Simulation summary

When K3BCl6 (C2/m) is calculated with r2SCAN+rVV10, the magnetization M is 0.00 μ_B/atom. We ran r2SCAN on CdTlICl2 (Pnma, #62) and found that its shear modulus is 9 GPa and its modulus of elasticity is 23 GPa.